{"formula": "IrNi5Ti2", "sg": "Pbam", "xc": "r²SCAN", "principal component of the electric field gradient at the titanium site [×10²¹ V/m²]": 0.79, "Ti quadrupolar asymmetry parameter η_Q": 0.20, "unsigned quadrupole coupling constant (QCC) of Ti [MHz]": 4.75, "highest-frequency Ti NQR line [MHz]": 1.01}